We ran r2SCAN molecular dynamics on the recoil ejection of HfCl from the surface of aminated monoclinic HfO2(001), with 3.8 bridging NH2 and 3.8 bridging OH per nm², then modified (added HCl: 1.9 per nm²) (collective outward surface-normal recoil of 25.11 eV on HfCl with its co-shared ligands, 6 Hf-O and 1 Cl-Hf substrate bonds, Hf 3.18 Å below the highest atom, 1.06 nm² cell, 0 K, one trajectory, ejecta = kicked atoms and ligands that came along, less those that separated) (remark: may be off, as the trajectory didn't conserve energy well) and found that its perpendicular kinetic energy of the ejecting fragment, t = 11.8 fs is 22.51 eV, its perpendicular kinetic energy of the ejecting fragment, t = 22.3 fs is 19.24 eV, its perpendicular kinetic energy of the ejecting fragment, t = 35.8 fs is 15.87 eV, its perpendicular kinetic energy of the ejecting fragment, t = 49.3 fs is 12.77 eV, its perpendicular kinetic energy of the ejecting fragment, t = 64.3 fs is 9.92 eV and its perpendicular kinetic energy of the ejecting fragment, t = 82.3 fs is 7.12 eV.
When the recoil ejection of Si(NH2) from the surface of amorphous Si3N4 with NH2 and NH (rearranged configuration) (outward-normal kick to Si(NH2) (3× Si-N surface bonds, Si at −2.25 Å relative to the highest atom), 1.16 nm² cell area, 0 K, one trajectory, 15.18 eV recoil, fragment comprising the kicked atoms and ligands that remained bound to them, less any that dissociated) is calculated with r2SCAN molecular dynamics (remark: a learned potential made the glass), the perpendicular kinetic energy of the ejecting fragment, t = 6.63 fs is 12.45 eV, the perpendicular kinetic energy of the ejecting fragment, t = 14.79 fs is 7.36 eV, the perpendicular kinetic energy of the ejecting fragment, t = 24.56 fs is 3.28 eV, the perpendicular kinetic energy of the ejecting fragment, t = 43.01 fs is 1.05 eV, the perpendicular kinetic energy of the ejecting fragment, t = 70.24 fs is 0.59 eV and the perpendicular kinetic energy of the ejecting fragment, t = 97.23 fs is 0.58 eV.
When the recoil ejection of Br from the surface of clean Si(100)-p(2×2) buckled-dimer surface after addition of 8.5 Br atoms per nm² (kick along the outward normal to the Br atom, which has 1 Br-Si bond to the surface and is outermost, 1.18 nm² cell at 0 K, one trajectory after a recoil of 3.668 eV, the departing fragment being the kicked atoms with any ligands that hung on them, less any that have broken away) is calculated with r2SCAN molecular dynamics, the perpendicular kinetic energy of the ejecting fragment, t = 17.47 fs is 3.11 eV, the perpendicular kinetic energy of the ejecting fragment, t = 38.66 fs is 2.04 eV, the perpendicular kinetic energy of the ejecting fragment, t = 66.48 fs is 0.89 eV, the perpendicular kinetic energy of the ejecting fragment, t = 126.1 fs is 0.03 eV, the perpendicular kinetic energy of the ejecting fragment, t = 233.42 fs is 0.45 eV and the perpendicular kinetic energy of the ejecting fragment, t = 281.12 fs is 0.27 eV.
When the recoil ejection of InBr from the surface of reconstructed amorphous InGaZnO4 with OH, then OH replaced by Br at 6.9 per nm² (8.896 eV recoil of InBr as a whole along the outward surface normal, 3 In-O and 2 In-Br bonds to the surface, In 1.83 Å below the highest atom, 1.16 nm² cell, 0 K, single trajectory, departing fragment = kicked atoms plus any ligands still attached, minus any atoms that broke away) is calculated with r2SCAN molecular dynamics (remark: a learned potential made the glass), the perpendicular kinetic energy of the ejecting fragment, t = 20.04 fs is 7.68 eV, the perpendicular kinetic energy of the ejecting fragment, t = 38.04 fs is 6.12 eV, the perpendicular kinetic energy of the ejecting fragment, t = 59.04 fs is 4.56 eV, the perpendicular kinetic energy of the ejecting fragment, t = 83.04 fs is 3.27 eV, the perpendicular kinetic energy of the ejecting fragment, t = 116.04 fs is 2.20 eV and the perpendicular kinetic energy of the ejecting fragment, t = 152.04 fs is 1.52 eV.
When the recoil ejection of TiO from the surface of initially bare TiN(100) slab with O in place of N at 11.2 per nm² (kick along the outward normal to the group TiO as a whole with ligands that it shared with its neighbours, which has 4 Ti-O and 3 O-Ti bonds to the surface and whose Ti lies 0.88 Å below the highest atom, 0.71 nm² cell at 0 K, one trajectory after a recoil of 7.328 eV, the departing fragment being the kicked atoms with any ligands that hung on them, less any that have broken away) is calculated with r2SCAN molecular dynamics, the perpendicular kinetic energy of the ejecting fragment, t = 12.82 fs is 5.85 eV, the perpendicular kinetic energy of the ejecting fragment, t = 25.28 fs is 4.07 eV, the perpendicular kinetic energy of the ejecting fragment, t = 41.71 fs is 2.36 eV, the perpendicular kinetic energy of the ejecting fragment, t = 63.97 fs is 0.81 eV, the perpendicular kinetic energy of the ejecting fragment, t = 111.15 fs is 0.48 eV and the perpendicular kinetic energy of the ejecting fragment, t = 167.29 fs is 0.10 eV.
When the recoil ejection of AlF from the surface of reconstructed amorphous Al2O3 with OH, then OH replaced by F at 5.4 per nm² (collective outward surface-normal recoil of 21.57 eV on AlF with its co-shared ligands, 3 Al-O and 1 F-Al substrate bonds, Al 2.24 Å below the highest atom, 1.11 nm² cell, 0 K, one trajectory, ejecta = kicked atoms and ligands that came along, less those that separated) is calculated with r2SCAN molecular dynamics (remark: a learned potential made the glass), the perpendicular kinetic energy of the ejecting fragment, t = 52.05 fs is 2.32 eV and the perpendicular kinetic energy of the ejecting fragment, t = 75.19 fs is 0.79 eV.